| formula | symmetry | case | functional | remark | result |
|---|---|---|---|---|---|
| magnesium platinum silicide Mg4PtSi2 | R-3m | (11-20) surface, 6.6 Å thin film | HISS | - | electronic DOS in a window of about ±0.2 eV centered on the Fermi energy 0.308 states/eV per atom |
| PdNiCu2 intermetallic | R-3m | (10-10) surface, 6.7 Å thin film | WC | - | magnetization M 0.1 μ_B/atom |
| scandium iron sulfide Sc2FeS4 | I4_1/amd | - | DFT (PBEsol) | - | cell length a 7.306 Å; lattice parameter c 10.33 Å |
| Ag4Cu | Cmcm | (100) surface, 5.9 Å film | HSEsol | doubtful: it includes the strain energy of another functional's geometry | surface energy γ 1.1 J/m2 |
| Pt2S2Se4Sn | C2/m | neutral Pt-on-S antisite, 27-atom simulation cell | r2SCAN+rVV10 | - | average outward relaxation of the first-neighbor shell around the defect -0.114 Å; maximum host-atom displacement 0.173 Å |
| Ti2Nb | I4/mmm | - | DFT-LDA | doubtful: it includes the strain energy of another functional's geometry | formation energy from the elements 0.1 eV per atom |
| titanium ruthenium silicide Ti2RuSi2 | - | (100) film, with a thickness of about 9 Å, orientation given in the ordered crystal's own axes | rev-vdW-DF2 | - | calculated electronic band gap 0.0 eV |
| PtSSe | P3m1 | - | RPA@r2SCAN | - | energy relative to the composition-weighted average of PtSe2 and PtS2 in their P-3m1 forms 10.48 meV/atom |